DFT results

α-cristobalite SiO2(101) with 4.9 single silanols per nm², Hf atom (in Cl3H2HfO3Ti; bonded to 3 O, and to 2 O of the surface) of the adsorbed product of the step Hf-O-H* + TiCl4 → Hf-O-TiCl3* + HCl (earlier: HfCl4 binds at O-H and loses Cl as HCl, then H2O replaces the grafted group's Cl with OH, releasing HCl (three times)), coverage 0.61 per nm² by PBEsol ΔSCF on r²SCAN+rVV10 geometries (remark: its lab check passed, but had no case like this; its calibration, in a metal, may not carry over; the product may have lower forms; less sure for a transition metal in a compound) -> core-level Hf 4f7/2 binding energy (from the vacuum level of the adsorbate-free surface, calibrated to one measured line) 22.77 eV
tetragonal LuNi2Si2 (No. 139), monocrystalline, zero surface specularity, mean over crystallographic orientations by r²SCAN with spin–orbit coupling + a Boltzmann size-effect model (remark: not checked against measurements; its bulk resistivity comes from a calculation that missed its lab check) -> square-wire resistivity at 295 K (5 nm wide) 38.7 μΩ cm, square-wire resistivity at 295 K (10 nm wide) 28.1 μΩ cm, square-wire resistivity at 295 K (20 nm wide) 22.8 μΩ cm, square-wire resistivity at 295 K (50 nm wide) 19.7 μΩ cm
Ge(100)-(2×1), with one H on each dimer atom, reaction Ge-H* + SiMe3(NMe2) → Ge-NMe2* + SiHMe3 (SiMe3(NMe2) = (dimethylamino)trimethylsilane), 1.28 nm² cell by ωB97M-V//r²SCAN+rVV10 (remark: not checked against measurements) -> reaction energy (from the separated reactants to the adsorbed products) 0.13 eV, reaction energy (from the separated reactants to the separated products) 0.37 eV, desorption energy of the gaseous product 0.25 eV
second intermediate in the aqueous cleavage of the B-O bond of B(OH)F-OSi(OH)3 (a cluster model of borosilicate glass) by water (helped by H3PO4), 3 further explicit waters, etchant at 1 mol/L, associative path; at this point: adduct by ωB97M-V/SMD//B3LYP-D4 -> B-O Wiberg bond order (bond to the leaving group) 0.72, intrinsic atomic orbital charge on the central B 0.95 e, intrinsic atomic orbital charge on the leaving O -0.89 e
gas-phase reaction SiI3CH2CHCH2 → SiI2CHCHCH2 + HI by r²SCAN+rVV10//PBE0-D3(BJ) (remark: the same calculation in ωB97M-V missed its lab check on main-group barriers; the saddle lies below the separated products) -> activation enthalpy at 298 K (one step) 259.4 kJ/mol
cubic Si (No. 227), interstitial carbon atom at a 90° Shockley partial dislocation, Burgers vector 1/6⟨112⟩, line along ⟨110⟩, glide plane (111), core structure: glide set, with the double-period reconstruction, one defect per 15.4 Å of line by DFT-r2SCAN -> distance from C to its nearest atom (in the bulk, charge 0) 1.73 Å, Löwdin charge of C (in the bulk, charge 0) -1.02 e, relaxation volume (in the bulk, charge 0) 7.9 Å³
trigonal Ni2Ga3 (No. 164) by RPBE -> lattice constant a 4.1214 Å, lattice constant c 4.9561 Å [lab value: a = 4.054, c = 4.882 Å (β', trigonal or hexagonal)]
anatase TiO2 with 4 Hf for Ti in 8 formula units, one quasi-random cell, stress-free by DFT (LDA) (remark: the same calculation in r2SCAN+rVV10 missed its lab check; these methods wrongly put other TiO2 phases below rutile) -> energy relative to the rutile phase -36.8 meV per formula unit
homogeneous gas reaction in which WF6 and Al(CH3)3 swap ligands to yield W(CH3)F5 and Al(CH3)2F by r²SCAN-D4//ωB97X-D3(BJ) (remark: not checked against measurements) -> reaction enthalpy at 298 K -20.0 kJ/mol
dissociative ionization of gaseous Ti(GeH3)Cl3 to TiCl3⁺ + GeH3 + 2e⁻ by electron impact by PBE0-D3(BJ)//ωB97X-D3(BJ) (remark: not checked against measurements) -> thermochemical threshold energy at 0 K 10.56 eV
amorphous 1:3:2 indium-gallium-zinc oxide, In atom (bonded to 6 O; 3.47 Å from the defect) at an O vacancy holding one H (charge +1; as H on metal; the missing O was bonded to 2 Ga and 1 Zn; nearest metals Ga at 1.7 Å, Zn at 1.9 Å, Ga at 2.1 Å, Ga at 2.9 Å and In at 3.5 Å) by HSE06 on r²SCAN geometries (remark: such values missed their lab check, which had only other elements; a learned potential made the glass) -> quadrupole coupling C_Q of ¹¹⁵In 321 MHz
a Ge dangling bond (backed by three Ge) near the interface of GeO2 on Ge(001), 1.5 Å into the Ge from interface 2, total charge +1, reaction: Ge-H + H in a bond of the channel → bare Ge + H2 by r²SCAN + transition-state theory with a kT/h prefactor (remark: one path at one site in one model; not checked against measurements) -> log10 of the zero-point-corrected reverse rate per second (at 125 °C) 4.4, log10 of the zero-point-corrected reverse rate per second (at 400 °C) 8.1
otherwise H-covered (0001) surface of 4H-SiC, reaction Cl* + H* → HCl(g) (recombinative desorption) at two neighbouring top atoms (Si-Cl and Si-H), 0.98 nm² simulation cell by RPBE//r²SCAN+rVV10 (remark: not checked against measurements; its electronic state is in doubt) -> reaction energy (to the separated products) 3.49 eV
Ir(111) surface with a 1/4 ML (2×2) oxygen overlayer in fcc hollow sites, F atom (in a molecule with no bond to the surface; bonded to Cl; F-Cl 1.69 Å) of intact adsorbed ClF3, coverage = 0.98/nm2 by r²SCAN on r²SCAN+rVV10 geometries (remark: partly dissociated, with a bond stretched by over 18%; at best metastable, as a reacted form is lower) -> Bader charge of F (ground state) -0.40 e
gas-phase reaction SiMe3(NEtMe) → SiHMe3 + MeN=CHMe by transition-state theory on PBE0-D3(BJ) (remark: not checked against measurements) -> log10 of the high-pressure rate constant in s⁻¹ (200 °C) -21.8, log10 of the high-pressure rate constant in s⁻¹ (300 °C) -15.7, log10 of the high-pressure rate constant in s⁻¹ (400 °C) -11.4
free-standing (010) slab of monoclinic (P21/c) Hf0.5Zr0.5O2 with 6 cation layers, Hf and Zr ordered on alternate planes, bare slab biaxially strained by -3% by HSE06 on r²SCAN+rVV10 geometries (remark: not checked against measurements; the k-mesh can miss a band edge) -> ionisation energy (face with the higher vacuum level) 9.21 eV, ionisation energy (face with the lower vacuum level) 9.17 eV, electron affinity (face with the higher vacuum level) 3.97 eV, electron affinity (face with the lower vacuum level) 3.93 eV, calculated band gap (counting any surface states) 5.24 eV
SnCl4 on fluorinated monoclinic HfO2(-111) with 18.3 F/nm², undissociated, 0.76 molecules/nm² by r²SCAN+rVV10 (remark: the surface is metastable, as it has a lower form) -> deformation energy of the surface 0.03 eV, deformation energy of the adsorbate 0.02 eV, interaction energy of the deformed adsorbate and surface -0.61 eV, nonlocal dispersion term of the adsorption energy -0.39 eV, zero-point energy change on adsorption 0.01 eV, highest harmonic wavenumber of the adsorbate 403 cm-1
InGaZnO4 (amorphous), O atom (bonded to 2 In, 1 Ga and 1 Zn; 3.46 Å from the defect) at an O vacancy holding one H (charge +1; as H on metal; the missing O was bonded to 2 In, 1 Ga and 1 Zn; nearest metals Ga at 2.0 Å, In at 2.3 Å, Zn at 2.3 Å, In at 2.4 Å and Zn at 3.3 Å) by HSE06 on r²SCAN geometries (remark: such values missed their lab check; a learned potential made the glass) -> quadrupole coupling C_Q of ¹⁷O 1.94 MHz
gas-phase reaction Rh(EtCp)(CO)2 + NH3 → Rh(NH2)(CO)2 + EtCpH by ωB97M(2)//PBE0-D3(BJ) (remark: not checked against measurements) -> reaction enthalpy at 298 K 209.4 kJ/mol
the reaction AlClF* → AlCl* + F* on Al-terminated γ-TiAl(110) by optB88-vdW//rev-vdW-DF2 (remark: this method puts whole depositions too far uphill) -> reaction energy (each species adsorbed separately) 0.38 eV
crystalline GaAs (F-43m) containing 6.25 Se_As impurities per hundred As sites (1.4×10²¹ cm⁻³), periodic charge-neutral doping, pristine r2SCAN lattice constants, SOC not included by HSE06 on r²SCAN geometries (remark: not checked against measurements) -> energy of the conduction valley at L relative to the band edge (undoped host) 0.414 eV, change on doping in the energy of the conduction valley at L relative to the band edge 0.081 eV
beta-Si3N4, complex of substitutional P on the Si site and substitutional P on the Si site, charge +1, spin 1/2, about C1 symmetry, nucleus: Si with 4 N at 1.72 to 1.76 Å, 3.02 Å from the atom with the most spin by r²SCAN on HSE06 geometries (remark: this charge is never the stable one; the isotropic part lacks core polarization) -> isotropic ²⁹Si hyperfine coupling a -24.4 MHz, axial ²⁹Si hyperfine coupling b (A∥ = a + 2b) -1.49 MHz
dissociative electron ionisation of an isolated CHF=CH molecule into C2HF⁺, atomic hydrogen and 2 outgoing electrons, parent molecule: 2-fluorovinyl radical by ωB97M-V//ωB97X-D3(BJ) (remark: not checked against measurements) -> thermochemical threshold energy at 0 K 13.03 eV
otherwise H-covered Si(001)-2×1, reaction SiHCl3(g) → SiHCl2* + Cl* (dissociative adsorption; SiHCl2 goes to the Si atom and Cl to the Ga atom) at the two atoms of one dimer (bare Si and bare Ga), 2.36 nm² cell by r²SCAN+rVV10 -> zero-point correction to the activation barrier (from the adsorbed state) -0.02 eV, zero-point correction to the transition-state energy (relative to the separated reactants) -0.01 eV, zero-point correction to the adsorption energy before reaction 0.01 eV, zero-point correction to the reaction energy (from the separated reactants to the product) -0.01 eV
hydroxylated alpha-Al2O3 (0001) surface with 15.3 bridging OH groups per square nanometre, reaction O-AlMe2* + H2O → O-AlMe(OH)* + CH4 (co-reactant's ligand exchange; following O-H* + AlMe3 → O-AlMe2* + CH4; the grafted Al is bonded to one O and one OH of the surface), 1.37 nm² simulation cell by r²SCAN+rVV10 -> zero-point correction to the activation barrier (from the adsorbed state) -0.07 eV, zero-point correction to the transition-state energy (relative to the separated reactants) 0.02 eV, zero-point correction to the adsorption energy before reaction 0.09 eV, zero-point correction to the reaction energy (from the separated reactants to the separated products) 0.07 eV
clean Si0.5Ge0.5(001)-(2×1) surface of a layer commensurate with the silicon lattice (−2.0% in-plane strain), reaction SiH3CH3(g) → SiH2CH3* + H* (dissociative adsorption; SiH2CH3 goes to the Si atom and H to the Ge atom) at the two atoms of one dimer (bare Si and bare Ge), 2.36 nm² simulation cell by transition-state theory on r²SCAN+rVV10 (remark: this method missed its lab check on barriers; one random arrangement of the alloy) -> log10 of the rate constant of crossing the barrier in s⁻¹ (from the adsorbed state, 800 °C) 9.9, log10 of the rate constant of crossing the barrier in s⁻¹ (from the adsorbed state, 1000 °C) 10.2
amorphous TiO2 with 4.1 OH per nm², reaction [C2H5O]* + Hf(NMe2)4 → NMe2* + [C2H5O]Hf(NMe2)3 (Hf(NMe2)4 = tetrakis(dimethylamido)hafnium) at a full inhibitor layer of ethanol (bound by EtOH + OH* → C2H5O* + H2O; 4.1 per nm²), 1.46 nm² cell by optB88-vdW//r²SCAN+rVV10 (remark: not checked against measurements; one patch of a glass that a learned potential made) -> reaction energy (from the separated reactants to the separated products) -0.08 eV
LuB2C2 (P4/mbm), r2SCAN structure by LAK + Boltzmann transport with a constant mean free path (remark: the same calculation in r2SCAN missed its lab check) -> apparent carrier density from the size of the mean Hall coefficient at 295 K 2.33 ×10²² cm⁻³, Hall mobility at 295 K per nm of mean free path 1.77 cm²/(V s)
*CH3F → *CH3 + *F over Mo(321) by rev-vdW-DF2 (remark: not checked against measurements) -> reaction energy (each species adsorbed separately) -2.90 eV
SbF2 + F⁺ dissociation channel of isolated SbF3⁺ by ωB97M-V//ωB97X-D3(BJ) (remark: not checked against measurements) -> dissociation energy at 0 K 10.36 eV
C54 TiSi2 (No. 70), substitutional In on the Ti site by DFT-PBEsol (remark: not checked against measurements) -> relaxation volume 9.6 Å³, slope of the formation energy with tensile biaxial strain in the (001) plane -113 meV/%, slope of the formation energy with tensile strain under uniaxial stress along [100] -23 meV/%
polar orthorhombic (Pca21) ZrO2 with Ce on 3.12% of the cation sites, stress-free, one quasi-random Zr31CeO64 cell by DFT-HSE06 (remark: not checked against measurements) -> mean optical permittivity 4.72